Calculated properties

Task: estimate the r2SCAN+rVV10 result for SiCl2 (Pnma).
Answer: distance between the nearest silicon and chlorine atoms 2.05 Å

Q: What does r²SCAN give for BaZn2 (Imma)?
A: The occupation n_5p per Ba atom is 6.0, the mean energy of the filled barium 5p states measured from the Fermi level is -14.00 eV, the occupation n_3d per Zn atom is 10 and the mean energy of the filled zinc 3d states measured from the Fermi level is -7.28 eV.

Task: estimate the r²SCAN result for La2PdN (Cmcm).
Answer: electric field gradient Vzz at N -2.55 ×10²¹ V/m², EFG asymmetry (N) 0.04, N quadrupolar coupling magnitude 1.26 MHz and highest-frequency N NQR line 0.961 MHz

Q: What does r2SCAN+rVV10 give for C4H6CdClN2O4P (P-1)?
A: The distance to the convex hull is 207 meV/atom, the cohesion energy is 4.56 eV atom⁻¹ and the crystal density is 2.65 g/cm^3.

Q: What does r²SCAN give for Th6Mn23-type Hf6Co23?
A: The density of states at the Fermi level with spin-orbit coupling is 0.69 per eV per atom and the atomization energy per atom with SOC is 5.13 eV atom⁻¹.

Q: What does r²SCAN give for VCu3Zn2 (P4/mmm)?
A: The electronic density of states at the Fermi level N(EF) is 0.44 per eV per atom.

Task: estimate the r2SCAN+U result for CrRhGeO6 (P4_2nm).
Answer: occupation n_3d per Cr atom 4.0, mean energy of the filled chromium 3d states measured from the Fermi level -3.15 eV, occupation n_4d per Rh atom 6.9, mean energy of the filled rhodium 4d states measured from the Fermi level -3.62 eV, occupation n_4s per Ge atom 0.6 and mean energy of the filled germanium 4s states measured from the Fermi level -8.56 eV

Q: What does r²SCAN give for Sc3CoCu2 (P4/mmm) (remark: metallic, and in good metals electrons carry most of the heat)?
A: The ratio of bulk to shear moduli (K/G) is 1.91, the longitudinal speed of sound is 5.52 km/s, the transverse sound velocity is 3.07 km/s, the Debye sound velocity vD is 3.42 km/s, the Debye temp. is 399 K and the minimum lattice thermal conductivity is 1.0 W/m-K.

Task: estimate the r²SCAN result for Ti4Cr2C3As3 (C2/c).
Answer: average Bader charge of Ti 1.61 e, average Bader charge of Cr 1.14 e, average Bader charge of C -1.85 e and average Bader charge of As -1.05 e

Q: What does HSE06 give for LiGd2MoO6 (C2/m)?
A: The calculated min. direct gap is 1.90 eV.

Q: What does r²SCAN give for BaPtCm2O5 (P4/mbm)?
A: The electron effective mass in the ab plane is 2.5 m_e and the electron effective mass me* along the c direction is 20 m_e.

Q: What does r²SCAN give for RaAc2PtO5 (P4/mbm)?
A: The occupation n_2p per O atom is 4.8 and the occupied O 2p band center relative to the valence band maximum is -2.87 eV.